Formula & Method & Remark & Molar enthalpy of reaction, Δ_rH_m, at 298 K [kJ/mol] \\
\hline
gas-phase reaction MoMe6 + NH3 → MoMe5(NH2) + CH4 & CCSD(T)//PBE0-D3(BJ) & not checked against measurements & -79.7 \\
gas-phase reaction As(NiPr2)3 → AsH(NiPr2)2 + iPrN=CMe2 & ωB97M(2)//PBE0-D3(BJ) & not checked against measurements & 55.6 \\